C₅H₆N₂OS [P2₁/c, monoclinic] / r2SCAN with spin–orbit coupling / valence spin splitting: 0.00 meV / valence spin splitting coefficient α: 0.00 eV Å / conduction spin splitting: 0.00 meV / conduction spin splitting coefficient α: 0.00 eV Å
Ca₃P₃N₇ [P2/c, monoclinic] / r2SCAN with spin–orbit coupling / valence spin splitting: 0.00 meV / valence spin splitting coefficient α: 0.00 eV Å / conduction spin splitting: 0.00 meV / conduction spin splitting coefficient α: 0.00 eV Å
C₆H₂N₃O₇Tl [P2₁/c, monoclinic] / r2SCAN with spin–orbit coupling / valence spin splitting: 0.00 meV / valence spin splitting coefficient α: 0.00 eV Å / conduction spin splitting: 0.00 meV / conduction spin splitting coefficient α: 0.00 eV Å
HfAs₂O₇ [P2₁/c, monoclinic] / r2SCAN with spin–orbit coupling / valence spin splitting: 0.00 meV / valence spin splitting coefficient α: 0.00 eV Å / conduction spin splitting: 0.00 meV / conduction spin splitting coefficient α: 0.00 eV Å
La2Se3 [P21/m] / r2SCAN with spin–orbit coupling / valence spin splitting: 0.00 meV / valence spin splitting coefficient α: 0.00 eV Å / conduction spin splitting: 0.00 meV / conduction spin splitting coefficient α: 0.00 eV Å
MgP₄O₁₁ [Cmce, orthorhombic] / r2SCAN with spin–orbit coupling / valence spin splitting: 0.00 meV / valence spin splitting coefficient α: 0.00 eV Å / conduction spin splitting: 0.00 meV / conduction spin splitting coefficient α: 0.00 eV Å
Rb₄Zr₆CCl₁₈ [C2/m, monoclinic] / r2SCAN with spin–orbit coupling / valence spin splitting: 0.00 meV / valence spin splitting coefficient α: 0.00 eV Å / conduction spin splitting: 0.00 meV / conduction spin splitting coefficient α: 0.00 eV Å
CaTe2O5 [Pbcn] / r2SCAN with spin–orbit coupling / valence spin splitting: 0.00 meV / valence spin splitting coefficient α: 0.00 eV Å / conduction spin splitting: 0.00 meV / conduction spin splitting coefficient α: 0.00 eV Å
beta-ZrI₂ / r2SCAN with spin–orbit coupling / valence spin splitting: 14 meV / conduction spin splitting: 6 meV
CsLiZrS3 [Cmcm] / r2SCAN with spin–orbit coupling / valence spin splitting: 0.00 meV / valence spin splitting coefficient α: 0.00 eV Å / conduction spin splitting: 0.00 meV / conduction spin splitting coefficient α: 0.00 eV Å
C17H14FeO3 [P-1] / r2SCAN with spin–orbit coupling / valence spin splitting: 0.00 meV / valence spin splitting coefficient α: 0.00 eV Å / conduction spin splitting: 0.00 meV / conduction spin splitting coefficient α: 0.00 eV Å
Fr₃Mg₂F₇ [I4/mmm, tetragonal] / r2SCAN with spin–orbit coupling / valence spin splitting: 0.00 meV / valence spin splitting coefficient α: 0.00 eV Å / conduction spin splitting: 0.00 meV / conduction spin splitting coefficient α: 0.00 eV Å
Na₂Li₂ZrO₄ [C2/m, monoclinic] / r2SCAN with spin–orbit coupling / valence spin splitting: 0.00 meV / valence spin splitting coefficient α: 0.00 eV Å / conduction spin splitting: 0.00 meV / conduction spin splitting coefficient α: 0.00 eV Å
KPbHF₆ [P1, triclinic] / r2SCAN with spin–orbit coupling / valence spin splitting: 3 meV / conduction spin splitting: 0.00 meV
CaSnS2 [P21/m] / r2SCAN with spin–orbit coupling / valence spin splitting: 0.00 meV / valence spin splitting coefficient α: 0.00 eV Å / conduction spin splitting: 0.00 meV / conduction spin splitting coefficient α: 0.00 eV Å
C₆H₆ONBr [P2₁, monoclinic] / r2SCAN with spin–orbit coupling / valence spin splitting: 13 meV / valence spin splitting coefficient α: 0.09 eV Å / conduction spin splitting: 1 meV
CsSF₅ [P2₁/m, monoclinic] / r2SCAN with spin–orbit coupling / valence spin splitting: 0.00 meV / valence spin splitting coefficient α: 0.00 eV Å / conduction spin splitting: 0.00 meV / conduction spin splitting coefficient α: 0.00 eV Å
Ca₂Ga₂Sn₂O₉ [Pbcn, orthorhombic] / r2SCAN with spin–orbit coupling / valence spin splitting: 0.00 meV / valence spin splitting coefficient α: 0.00 eV Å / conduction spin splitting: 0.00 meV / conduction spin splitting coefficient α: 0.00 eV Å
TlNO₃-III / r2SCAN with spin–orbit coupling / valence spin splitting: 0.00 meV / valence spin splitting coefficient α: 0.00 eV Å / conduction spin splitting: 0.00 meV / conduction spin splitting coefficient α: 0.00 eV Å
Cs₃CeAc₃S₈ [R3̄m, rhombohedral] / r2SCAN with spin–orbit coupling / valence spin splitting: 0.00 meV / valence spin splitting coefficient α: 0.00 eV Å / conduction spin splitting: 0.00 meV / conduction spin splitting coefficient α: 0.00 eV Å
CeAgVO₅ [C2/c, monoclinic] / r2SCAN with spin–orbit coupling / valence spin splitting: 0.00 meV / valence spin splitting coefficient α: 0.00 eV Å / conduction spin splitting: 0.00 meV / conduction spin splitting coefficient α: 0.00 eV Å
Ra2CdO2Cl2 [C2/m] / r2SCAN with spin–orbit coupling / valence spin splitting: 0.00 meV / valence spin splitting coefficient α: 0.00 eV Å / conduction spin splitting: 0.00 meV / conduction spin splitting coefficient α: 0.00 eV Å
magnesite (MgCO₃) / r2SCAN with spin–orbit coupling / valence spin splitting: 0.00 meV / valence spin splitting coefficient α: 0.00 eV Å / conduction spin splitting: 0.00 meV / conduction spin splitting coefficient α: 0.00 eV Å
Li₅SbS₄Cl₂ [Amm2, orthorhombic] / r2SCAN with spin–orbit coupling / valence spin splitting: 0.00 meV / conduction spin splitting: 0.00 meV
AgPtInO₄ [Imma, orthorhombic] / r2SCAN with spin–orbit coupling / valence spin splitting: 0.00 meV / valence spin splitting coefficient α: 0.00 eV Å / conduction spin splitting: 0.00 meV / conduction spin splitting coefficient α: 0.00 eV Å
C14H18Cl2N2O2 [P-1] / r2SCAN with spin–orbit coupling / valence spin splitting: 0.00 meV / valence spin splitting coefficient α: 0.00 eV Å / conduction spin splitting: 0.00 meV / conduction spin splitting coefficient α: 0.00 eV Å
C₁₃H₁₂Cl₂O₅ [P2₁, monoclinic] / r2SCAN with spin–orbit coupling / valence spin splitting: 0.00 meV / conduction spin splitting: 0.00 meV
Y₃Ge₆N₁₁ [P4bm, tetragonal] / r2SCAN with spin–orbit coupling / valence spin splitting: 0.00 meV / conduction spin splitting: 0.00 meV
AgBO₂ [C2/m, monoclinic] / r2SCAN with spin–orbit coupling / valence spin splitting: 0.00 meV / valence spin splitting coefficient α: 0.00 eV Å / conduction spin splitting: 0.00 meV / conduction spin splitting coefficient α: 0.00 eV Å
BiSb₃Te₃S₃ [Cm, monoclinic] / r2SCAN with spin–orbit coupling / valence spin splitting: 15 meV / valence spin splitting coefficient α: 0.58 eV Å / conduction spin splitting: 0.00 meV / conduction spin splitting coefficient α: 0.44 eV Å
ordered PbZr₀.₇₅Ti₀.₂₅O₃ [P1, triclinic] / r2SCAN with spin–orbit coupling / valence spin splitting: 10 meV / valence spin splitting coefficient α: 0.31 eV Å / conduction spin splitting: 14 meV / conduction spin splitting coefficient α: 0.31 eV Å
LaHfTa3O11 [C2] / r2SCAN with spin–orbit coupling / valence spin splitting: 0.00 meV / valence spin splitting coefficient α: 0.12 eV Å / conduction spin splitting: 48 meV